According to r2SCAN, Zr5NbC6 [C2/m] has an average QTAIM atomic volume of Zr of 11.4 Å^3, an average QTAIM atomic volume of Nb of 11.5 Å^3 and an average QTAIM atomic volume of C of 14.0 Å^3.

At the r2SCAN+rVV10 level, RbEuS2 [R-3m] shows an average QTAIM atomic volume of Rb of 27.9 Å^3, an average QTAIM atomic volume of Eu of 18.1 Å^3 and an average QTAIM atomic volume of S of 34.0 Å^3.

At the r2SCAN level, SrPdSi3 [I4mm] shows an average QTAIM atomic volume of Sr of 17.3 Å^3, an average QTAIM atomic volume of Pd of 21.8 Å^3 and an average QTAIM atomic volume of Si of 18.0 Å^3.

According to r2SCAN, SrCoNiGe2 [I-4m2] has an average QTAIM atomic volume of Sr of 17.8 Å^3, an average QTAIM atomic volume of Co of 14.6 Å^3, an average QTAIM atomic volume of Ni of 14.9 Å^3 and an average QTAIM atomic volume of Ge of 21.0 Å^3.

According to r2SCAN+rVV10, C12H36I4O6S6Zn [R-3] has an average QTAIM atomic volume of Zn of 8.8 Å^3, an average QTAIM atomic volume of H of 6.2 Å^3, an average QTAIM atomic volume of C of 11.1 Å^3, an average QTAIM atomic volume of O of 15.4 Å^3, an average QTAIM atomic volume of S of 15.6 Å^3 and an average QTAIM atomic volume of I of 48.0 Å^3.

According to r2SCAN+rVV10, CaY4Bi5 [Immm] has an average QTAIM atomic volume of Ca of 14.9 Å^3, an average QTAIM atomic volume of Y of 17.6 Å^3 and an average QTAIM atomic volume of Bi of 46.1 Å^3.

At the r2SCAN+rVV10 level, C16H13Cl2N3S [C2/c] shows an average QTAIM atomic volume of C of 10.1 Å^3, an average QTAIM atomic volume of H of 5.8 Å^3, an average QTAIM atomic volume of N of 14.2 Å^3, an average QTAIM atomic volume of S of 33.3 Å^3 and an average QTAIM atomic volume of Cl of 30.7 Å^3.

At the r2SCAN level, TlAgRhF6 [P312] shows an average QTAIM atomic volume of Tl of 31.1 Å^3, an average QTAIM atomic volume of Ag of 20.5 Å^3, an average QTAIM atomic volume of Rh of 10.9 Å^3 and an average QTAIM atomic volume of F of 15.7 Å^3.

At the r2SCAN level, CaNiRhAs2 [I-4m2] shows an average QTAIM atomic volume of Ca of 13.5 Å^3, an average QTAIM atomic volume of Ni of 13.6 Å^3, an average QTAIM atomic volume of Rh of 18.8 Å^3 and an average QTAIM atomic volume of As of 20.5 Å^3.

At the r2SCAN level, AgGaSn2 [P4/mmm] shows an average QTAIM atomic volume of Ag of 20.2 Å^3, an average QTAIM atomic volume of Ga of 20.3 Å^3 and an average QTAIM atomic volume of Sn of 24.4 Å^3.

At the r2SCAN level, Ag6In5Ga [Immm] shows an average QTAIM atomic volume of Ag of 19.6 Å^3, an average QTAIM atomic volume of In of 20.5 Å^3 and an average QTAIM atomic volume of Ga of 18.4 Å^3.

At the r2SCAN level, NiC2N4H2 [Pnnm] shows an average QTAIM atomic volume of Ni of 9.1 Å^3, an average QTAIM atomic volume of C of 6.9 Å^3, an average QTAIM atomic volume of N of 15.2 Å^3 and an average QTAIM atomic volume of H of 3.4 Å^3.

According to r2SCAN+rVV10, NaMgSbTe3 [P21/m] has an average QTAIM atomic volume of Na of 11.3 Å^3, an average QTAIM atomic volume of Mg of 7.2 Å^3, an average QTAIM atomic volume of Sb of 26.0 Å^3 and an average QTAIM atomic volume of Te of 49.9 Å^3.

According to r2SCAN+rVV10, RbCaBiBr6 [P312] has an average QTAIM atomic volume of Rb of 29.7 Å^3, an average QTAIM atomic volume of Ca of 13.8 Å^3, an average QTAIM atomic volume of Bi of 22.0 Å^3 and an average QTAIM atomic volume of Br of 44.0 Å^3.

According to r2SCAN+rVV10, C3H7ClOSn [P21/c] has an average QTAIM atomic volume of Sn of 26.4 Å^3, an average QTAIM atomic volume of H of 6.6 Å^3, an average QTAIM atomic volume of C of 8.6 Å^3, an average QTAIM atomic volume of O of 13.2 Å^3 and an average QTAIM atomic volume of Cl of 31.9 Å^3.

According to r2SCAN+rVV10, NiSnTe4 [P2/m] has an average QTAIM atomic volume of Ni of 13.7 Å^3, an average QTAIM atomic volume of Sn of 21.4 Å^3 and an average QTAIM atomic volume of Te of 31.7 Å^3.